DFT results

* V2Fe2Co [Cmc21]: r2SCAN+SOC orbital moments (spins along b, Co) 0.056 μB, orbital moments (spins along a, Co) 0.047 μB
* PbMnPa2O8 [Cmmm]: r2SCAN distance to the next valence band of its spin 0.14 eV
* MgPdAgIn [F-43m]: r2SCAN states at the Fermi level 0.28 per eV per atom
* KLaO2 [R-3m]: r2SCAN shifted to the HSE06 gap onset of direct absorption at 1 per μm 5.25 eV, theoretical onset above band gap 0.02 eV, onset of direct absorption at 10 per μm 5.64 eV, direct absorption at 589 nm 0.00 per μm, efficiency of an ideal solar cell 0.5 μm thick by direct absorption 0.0 %
* Cs2NbI4Br2 [I4/mmm]: r2SCAN+rVV10 electrons per atom (filled shells, Cs 5p) 6.0, band centre from the valence band top (filled shells, Cs 5p) -8.09 eV, electrons per atom (filled shells, Nb 4d) 3.8, electrons per atom (filled shells, I 5p) 5.4, band centre from the valence band top (filled shells, I 5p) -2.13 eV, electrons per atom (filled shells, Br 4p) 5.3
* RbMgAsCl6 [P312]: r2SCAN+rVV10 formation energy -1.62 eV/atom
* MnPd6Sn [P4/mmm]: r2SCAN volume 15.4 Å³/atom
* PdPt2Cu9 [P4/mmm]: r2SCAN plasma frequency 6.47 eV, rms Fermi velocity 7.12 ×10⁵ m/s, resistivity times mean free path 9.33 ×10⁻¹⁶ Ω m², lowest plasma frequency 6.41 eV, highest plasma frequency 6.50 eV, resistivity times mean free path along best axis 9.28 ×10⁻¹⁶ Ω m²
* Ba2PrRuO6 [C2/m]: r2SCAN mean electron effective mass 0.89 m_e
* Tl2Sc2NpS6 [C2/m]: HSE06 theoretical band gap 2.08 eV
* La3RhIn3Sn2 [P-62m]: r2SCAN elastic constant (C11) 105 GPa, elastic constant (C12) 38.5 GPa, elastic constant (C13) 42.2 GPa, elastic constant (C33) 117 GPa, elastic constant (C44) 55.1 GPa
* C15H12BrClN2O3 [Cc]: r2SCAN+rVV10 quadrupole coupling size (Cl) 70.8 MHz, highest NQR line (Cl) 35.4 MHz
* BaSrPH [Amm2]: r2SCAN+rVV10 volume 27.2 Å³/atom
* TbSb3S6 [P21/m]: r2SCAN+rVV10 shifted to the HSE06 gap refractive index at long wavelengths 3.02, electronic permittivity 9.11, refractive index at 589 nm 3.47, birefringence at long wavelengths 0.270, birefringence at 589 nm 0.422, onset of direct absorption at 1 per μm 2.00 eV
* ZnScInTe3 [Pnma]: r2SCAN+rVV10 density 5.85 g/cm³
* Tm4O4(BO3)Cl [P21/c]: r2SCAN shifted to the HSE06 gap (remark: 4f levels left out) onset of direct absorption at 1 per μm 6.63 eV, theoretical onset above band gap 0.09 eV, onset of direct absorption at 10 per μm 7.16 eV, direct absorption at 589 nm 0.00 per μm, efficiency of an ideal solar cell 0.5 μm thick by direct absorption 0.0 %